Simulation summary

compound & symmetry & case & theory & remark & result \\
\hline
freestanding AlN thin film with (110) surfaces and 3 cation layers derived from the Fm-3m rocksalt structure & - & bare & PBEsol on r2SCAN+rVV10 geometries & not checked against measurements & energy of the crystal that it was cut from relative to the bulk wurtzite (P63mc) phase 207.2 meV per cation \\
HfO2 (polar orthorhombic Pca2₁) doped with Ca on 3.12% of the cation sublattice and charge-balanced by vacancies on 1.56% of O sites & - & (111) film at +1% biaxial strain, one quasi-random Hf31CaO63 cell, single domain, axis 1 the long one and 3 along the polarization as counted from fluorite & r2SCAN+rVV10 & not checked against measurements & d33,eff of a clamped film along the film normal -1.33 pm/V \\
gas-phase dissociative ionization e⁻ + Mo(dmae)2 → Mo(dmae)⁺ + dmae + 2 e⁻ & - & dmae: 2-dimethylaminoethoxo & ωB97M-V//ωB97X-D3(BJ) & not checked against measurements; a ground state's spin is unsure & 0 K thermochemical threshold energy 10.44 eV \\
amorphous In-Zn-O with In:Zn = 1:1 & - & O atom (bonded to 3 In and 1 Zn; 3.03 Å from the defect) at interstitial H (charge -1; as a hydroxyl; nearest metals In at 2.3 Å, In at 2.7 Å, Zn at 2.8 Å, In at 2.8 Å and Zn at 3.0 Å) & LAK on r2SCAN geometries & such values missed their lab check; a learned potential made the glass; it may ionize in a larger cell; metals trap two of the electrons, and in HSE06 such forms are almost never as stable as charge +1; includes a lasting rearrangement of the glass & ¹⁷O quadrupolar coupling constant C_Q -1.92 MHz \\
amorphous In-Zn-O with In:Zn = 1:3 & - & Zn atom (bonded to 4 O at 1.97 to 2.08 Å), defect-free, quenched sample 2 & LAK on r2SCAN geometries & such values missed their lab check; a learned potential made the glass & ⁶⁷Zn NMR quadrupolar coupling parameter C_Q 14.0 MHz \\
aq. Br2 oxidation of In(OH)2(H2O)-AsH2 (In-As bond, InAs cluster model) & - & 3 further explicit waters, etchant at 1 mol/L, multistep oxidation & r2SCAN-D4/SMD//B3LYP-D4 & this method missed its lab check; another path, with a much lower barrier, may be taken instead; rough, as its top isn't a saddle; the metal has fewer neighbors than in many solids, so may react far more easily than its film; the metal may hold too few waters; ωB97M-V's barriers on metals are below measured ones & overall free-energy barrier ΔG‡ (25 °C, largest climb from the reactants or any earlier minimum) 22.3 kJ/mol; log10(k_Eyring/s⁻¹) per bond at 25 °C with 1 mol/L etchant 8.9 \\
gas-phase DEA channel PCl2(NCO) + e⁻ → PCl2⁻ + NCO & - & - & r2SCAN-D4//ωB97X-D3(BJ) & not checked against measurements & 0 K thermochemical threshold energy 2.00 eV \\
an adlayer of TiCp on Si-terminated C54-TiSi2(111) & - & 1.82 nm² cell & optB88-vdW//rev-vdW-DF2 & not checked against measurements & ΔEf per adsorbate at 0.6 nm^-2 vs. Ti(s), CH4(g), H2(g), mean 3.06 eV; ΔEf per adsorbate at 1.1 nm^-2 vs. Ti(s), CH4(g), H2(g), mean 3.04 eV; ΔEf per adsorbate at 1.7 nm^-2 vs. Ti(s), CH4(g), H2(g), mean 3.03 eV; ΔEf per adsorbate at 2.2 nm^-2 vs. Ti(s), CH4(g), H2(g), mean 3.02 eV; ΔEf per adsorbate at 2.8 nm^-2 vs. Ti(s), CH4(g), H2(g), mean 3.23 eV; ΔEf per adsorbate at 3.3 nm^-2 vs. Ti(s), CH4(g), H2(g), mean 3.44 eV \\
α-quartz SiO2 & P3221 & N on O's site next to N on O's site, charge -1, spin 1/2, about C1 symmetry, nucleus: O with 2 Si at 1.59 to 1.65 Å, 2.73 Å from the atom with the most spin & hybrid DFT (HSE06) & HSE06, which gave the structure, may spread the hole too far & isotropic ¹⁷O hyperfine constant A_iso 2.79 MHz; ¹⁷O axial hyperfine parameter b with A∥ = a + 2b -1.19 MHz; ¹⁷O quadrupole coupling constant -4.99 MHz; asymmetry of the EFG tensor 0.21; integrated spin magnetization in the atom's Voronoi volume 0.003 electrons; integrated p spin density inside the atomic PAW sphere 0.005 electrons \\
Ir adatom (single) on Ir(111), top layer Ir_3Ga in composition & - & - & r2SCAN+rVV10 & the added element's arrangement is assumed & shortest distance to an Ir atom at the transition state of the lowest-barrier hop 2.40 Å; perpendicular height at the transition state for the most favourable hop, referenced to the clean surface's highest atom 1.68 Å; net Bader charge at the saddle point of the lowest-energy hopping path -0.17 e; absolute value of the Hirshfeld-projected spin moment on the adatom, easiest-hop TS 1.22 μ_B \\
molybdenum disilicide & I4/mmm, #139 & C11b structure, in compression along [110], other stresses relaxed & DFT (PBEsol) & past the first instability in r2SCAN & true compressive stress at 20% compression 71.5 GPa \\
SiH3I_ads on copper (111) & - & - & rev-vdW-DF2 & - & ZPE change on adsorption -0.06 eV; q_ads (Bader) -0.12 e; work-function difference between the surface with and without the adsorbate, one adsorbate per 0.9 nm² -0.36 eV; highest unscaled harmonic adsorbate frequency ω_max 2136 cm^-1 \\
IGZO & P2/m, #10 & point defect Zn_Ga, Ga and Zn ordered in rows, charge +1, spin 1, about Cs symmetry, nucleus: Zn with 5 O at 1.93 to 2.18 Å, part of the defect, 2.07 Å from the atom with the most spin & PBEsol on HSE06 geometries & the isotropic part lacks core polarization & isotropic part of the zinc-67 hyperfine coupling -13.7 MHz; ⁶⁷Zn anisotropic hyperfine constant b (A∥ = a + 2b) 3.48 MHz \\
zinc-blende GaAs & F-43m & Ba on Ga's site & DD-RSH-CAM & this method missed its lab check & highest stable charge state 1 e; lower end of the stable charge-state range -1 e \\
cleavage of adsorbed Si2Cl6 into 2 surface-bound SiCl3 fragments on the silicon-terminated (011) surface of IrSi (unit cell with b < a < c) & - & - & RPBE//rev-vdW-DF2 & not checked against measurements & reaction energy relative to isolated adsorbed species, without coadsorbate interactions -1.76 eV \\
LaAlO3 with the perovskite structure & - & (001) film at +2% biaxial strain, space group Imma & DFT (PBEsol) & not checked against measurements & lowest optical phonon frequency ω(Γ) for the 20-atom cell with no LO-TO correction 43 cm^-1; highest zone-centre optical phonon frequency in the 20-atom cell without LO-TO splitting 730 cm^-1 \\
F interstitial in amorphous In-Ga-Zn-O (In:Ga:Zn = 1:2:1) & - & at a site where it rests at charge -1 as a fluoride ion, with F bonded to Ga at 2.18 Å, In at 2.19 Å, Zn at 2.49 Å, Fermi level at the conduction band minimum, against ½F2 & DD-PBE0 & a learned potential made the glass; not checked against measurements; one site in one model & E_form, charge state -1 -3.54 eV \\
clean (0001) surface of ruthenium & - & tetrakis(tert-butoxo)hafnium adsorbed on a full inhibitor layer of acetic acid (bound by AcOH → C2H3O2* + ½ H2; 7.6 per nm²), less one molecule per cell,, 1.57 nm² cell & r2SCAN+rVV10 & - & shortest H···H distance between the molecule and an inhibitor 2.27 Å; vertical distance of the precursor's Hf above the undisturbed layer's highest heavy atom 4.5 Å; net Bader charge of the adsorbed molecule 0.00 e \\
HfO2 on GaAs(110) & - & model's 15 O atoms bonded to four Hf in the amorphous HfO2 in a stack & PBEsol on HSE06 geometries & atoms' shifts narrowly missed their lab check; one small model of the interface & average initial-state binding-energy shift ΔEB of the O 1s level from its mean in the interior of the amorphous HfO2 0.19 eV; minimum O 1s binding energy shift without final-state screening, measured from the average line inside the amorphous HfO2 -0.32 eV; highest initial-state O 1s binding energy shift with respect to the average inside the a-HfO2 0.49 eV \\
Si–O bond scission in Si(OH)2F-OSi(OH)3, a molecular model of SiO2, via acidic hydrolysis with H3O⁺ in water & - & 3 further explicit waters, etchant at 1 mol/L, associative path & LC-ωPBE-D3(BJ)/SMD//B3LYP-D4 & this method missed its lab check; in ωB97M-V/SMD it lies below a neighboring minimum, so is no barrier from that side; probably too high, as the hydronium must stay beside the bond & relative Gibbs energy of TS2 (hydrogen transfer, 25 °C, separated reactants as zero) 66.9 kJ/mol; Gibbs free energy change at 25 °C from the isolated reactants to the third transition state (transfer of hydrogen) 78.3 kJ/mol; ΔG‡ of TS4 (Si–O bond scission) measured from the separated reactants at 25 °C 77.7 kJ/mol \\
the product complex of the gas-phase ligand exchange Zn(CH3)2 + AlH3 → ZnH(CH3) + AlH2(CH3) & - & singlet & ωB97X-D3(BJ) & - & Al-C bond distance (bond that forms during the reaction) 1.95 Å; Mayer bond order (MBO) of the Al–C bond created during the reaction 1.10 \\
HfSn & P213 & r2SCAN structure & HSE06 + Boltzmann transport with a constant mean free path & the same calculation in r2SCAN missed its lab check; the lattice has imaginary phonons at 295 K in one or more functionals & Hall carrier density at 295 K from the absolute value of the average Hall coefficient 3.02 ×10²² cm⁻³; Hall mobility at 295 K divided by the mean free path in nm 1.31 cm² V⁻¹ s⁻¹ \\
Ni(dmap)2 adsorbed on Ni-terminated δ-Ni2Si(100) (axes b < a < c) precovered with 5.1 I per nm² & - & 1.57 nm² cell, dmap: 1-dimethylamino-2-propoxide & rev-vdW-DF2 & this method missed its lab check on clean surfaces; it binds differently on the clean surface & ΔE_ads relative to the clean surface (positive = weaker adsorption) 1.50 eV \\
additional Mo atom in organosilicate glass (SiCOH) with a 25% fraction of CH2 bridging groups & - & charge +2, Fermi level at mid-gap, mean over cells' lowest sites & r2SCAN+rVV10 on r2SCAN geometries & not checked against measurements; the glass is a bond-switching model & solution energy relative to bulk Mo 6.14 eV; E_sol (ref. free Mo atom) 0.15 eV \\
a free-standing (111) film of 5 cation layers cut from monoclinic (P21/c) HfO2 & - & with 5 H2O taken up on each face per 49 Å² cell & r2SCAN+rVV10 & not checked against measurements & energy with respect to the bulk monoclinic (P21/c) phase and isolated H2O at 0 K -132.3 meV per cation \\
free-standing (100) slab of polar orthorhombic (Pca21) Hf0.5Zr0.5O2 with 6 cation layers & - & polar axis c, Hf and Zr in alternate planes, 1×2 cell, bare, doped with 2 Gd for Hf and 1 O vacancy per 51 Å² cell, dopants in the second cation layer at the face with the lower vacuum level before doping & LDA on r2SCAN+rVV10 geometries & not checked against measurements; the doped film is only metastable & solution energy with chemical potentials set by bixbyite-type Gd2O3 and m-HfO2 0.350 eV per Gd; change with doping in E_vac(high) − E_vac(low), with high and low denoting the faces as ranked before doping 0.36 eV \\
otherwise H-saturated Si(001)(2×1) containing rebonded SB steps & - & reaction BH3(g) → BH2* + H* (dissociative adsorption; BH2 goes to the Ge atom and H to the Si atom) at two neighbouring rebonded atoms at a step's foot (bare Si and bare Ge), 4.73 nm² cell & RPBE//r2SCAN+rVV10 & not checked against measurements & reaction energy from separated reactants to product -1.75 eV \\
V_O near the a-Al2O3/a-InGaZnO4 interface & - & 1.5 Å into the amorphous InGaZnO4 from interface 1, at a site bonded to 1 Ga + 2 In, Fermi level at the VBM of amorphous InGaZnO4, against O2 molecules & DFT (r2SCAN) & one site in one model; a nearby site is lower; a lower state of another sort isn't counted; a lower structure may be missing; not checked against measurements & E_form(q = +2) 0.16 eV \\
rutile niobium dioxide & - & r2SCAN structure & LAK + Boltzmann transport with a constant mean free path & the same calculation in r2SCAN missed its lab check; the lattice has imaginary phonons at 295 K in one or more functionals; so anisotropic that a polycrystal's value can lie far from the mean & normal Hall coefficient at 295 K (low field along a, negative for n-type conduction) -2.12 ×10⁻¹⁰ m³/C; 295 K low-field ordinary Hall coefficient (B along c, electrons negative, holes positive) -2.19 ×10⁻¹⁰ m³/C; direction-averaged ordinary low-field Hall coefficient RH at 295 K (negative for electrons) -2.14 ×10⁻¹⁰ m³/C \\
surface reaction SiClI2* → SiClI* + I* on the Si-terminated PtSi(011) surface (axes b < a < c) & - & - & harmonic transition-state theory on optB88-vdW//rev-vdW-DF2 & the same calculation in rev-vdW-DF2 missed its lab check on barriers; a bond is so stretched that an adsorbate may be little more than its pieces; further bonds break past the saddle & log10(k1/s⁻¹), forward step, T = 200 °C 12.1; log10(k1/s⁻¹), forward step, T = 300 °C 12.2; log10(k1/s⁻¹), forward step, T = 400 °C 12.3 \\
wurtzite GaN & P63mc & Cr on Ga's site, charge 0, spin 3/2, about C1 symmetry, nucleus: Cr with 4 N at 1.95 to 1.99 Å, part of the defect and with the most spin & r2SCAN on HSE06 geometries & not checked against measurements & ⁵³Cr quadrupole coupling constant -24.9 MHz \\
α-silicon nitride & - & point defect K_Si, on the 6c site with 4 N neighbours at a mean 1.74 Å & hybrid DFT (HSE06) & this charge state isn't settled & nearest-neighbour distance dNN of K (neighbour: N), charge -3 2.47 Å; off-center distance of the K dopant, charge state -3 2.36 Å \\